Computed values

Crystal, Space group, System, Functional, Remark, Result
Y3AgCu2, P4/mmm, "(110) surface, 9.8 Å film", PBEsol, -, density of states within about 0.2 eV of the Fermi level 0.823 states/eV per atom
Sc2TiVO6, R3, "neutral Sc vacancy (site 2 of 2), 40-atom cell", mTASK, not the ground state, computed widest gap near the Fermi level 0.651 eV; computed gap between filled and empty levels 0.000 eV